DFT results

compound  symmetry  method  result
KAu4In2  I4/mmm, tetragonal  r2SCAN  K_0 71 GPa
ZnGa2HfN4  Pmn21, orthorhombic  HSE06  heat of formation -0.73 eV atom⁻¹